Simulation summary

Calculations on Tl4Sb2O5 [Cm] with DFT (r2SCAN) yield a hole density of states mass of 2.5 m_e, an effective density of valence states at 300 K of 9.7e+19 per cm³ and a distance to the next valence band of 0.33 eV.
Calculations on monoclinic TaOBr₂ [C2/m] with r2SCAN+rVV10 yield a hole density of states mass of 12 m_e, an effective density of valence states at 300 K of 1.1e+21 per cm³ and a distance to the next valence band of 1.39 eV.
With r2SCAN+rVV10, we obtain for CaMo2O5(SeO3)2 [P-1] a hole density of states mass of 4.5 m_e, an effective density of valence states at 300 K of 2.4e+20 per cm³ and a distance to the next valence band of 0.17 eV.
With r2SCAN+rVV10, we obtain for Gd3UO4Br4 [Amm2] a hole density of states mass of 9.2 m_e, an effective density of valence states at 300 K of 7e+20 per cm³ and a distance to the next valence band of its spin of 0.05 eV.
Calculations on PaCl3 [Cmcm] with r2SCAN+rVV10 yield a hole density of states mass of 20 m_e, an effective density of valence states at 300 K of 2.2e+21 per cm³ and a distance to the next valence band of its spin of 0.00 eV.
With r2SCAN+U+rVV10, we obtain for monoclinic Sn₂VF₆ [C2/m] a hole density of states mass of 7.8 m_e, an effective density of valence states at 300 K of 5.5e+20 per cm³ and a distance to the next valence band of its spin of 0.08 eV.
With r2SCAN+rVV10, we obtain for Zn(AsF6)2 [P-1] a hole density of states mass of 14 m_e, an effective density of valence states at 300 K of 1.3e+21 per cm³ and a distance to the next valence band of 0.01 eV.
With r2SCAN+rVV10, we obtain for Tl2(SeO3)3 [P21/c] a hole density of states mass of 14 m_e, an effective density of valence states at 300 K of 1.3e+21 per cm³ and a distance to the next valence band of 0.00 eV.
Calculations on monoclinic C₄H₄BrCuO₄PS [P2₁/c] with r2SCAN+rVV10 yield a hole density of states mass of 6.3 m_e, an effective density of valence states at 300 K of 3.9e+20 per cm³ and a distance to the next valence band of its spin of 0.00 eV.
With r2SCAN+rVV10, we obtain for Pd4Te3Br4 [P-1] a hole density of states mass of 4.1 m_e, an effective density of valence states at 300 K of 2.1e+20 per cm³ and a distance to the next valence band of 0.01 eV.
Calculations on monoclinic In₂HfF₆ [C2/m] with r2SCAN+rVV10 yield a hole density of states mass of 1.1 m_e, an effective density of valence states at 300 K of 2.8e+19 per cm³ and a distance to the next valence band of 2.46 eV.
Calculations on monoclinic IrI₃ (iridium triiodide) [C2/m] with r2SCAN+rVV10 yield a hole density of states mass of 1.6 m_e, an effective density of valence states at 300 K of 5.2e+19 per cm³ and a distance to the next valence band of 0.17 eV.
Calculations on monoclinic LiScGeS₃ [P2₁/m] with r2SCAN+rVV10 yield a hole density of states mass of 3.3 m_e, an effective density of valence states at 300 K of 1.5e+20 per cm³ and a distance to the next valence band of 0.73 eV.
With r2SCAN+rVV10, we obtain for orthorhombic CdC₁₀N₂H₈Br₂ [Cmmm] a hole density of states mass of 3.1 m_e, an effective density of valence states at 300 K of 1.4e+20 per cm³ and a distance to the next valence band of 0.37 eV.
With r2SCAN+rVV10, we obtain for triclinic YPSe₂S₂ [P1̄] a hole density of states mass of 3.0 m_e, an effective density of valence states at 300 K of 1.3e+20 per cm³ and a distance to the next valence band of 0.09 eV.
With r2SCAN+rVV10, we obtain for monoclinic CrTe₂I [C2/m] a hole density of states mass of 0.45 m_e, an effective density of valence states at 300 K of 7.5e+18 per cm³ and a distance to the next valence band of its spin of 0.25 eV.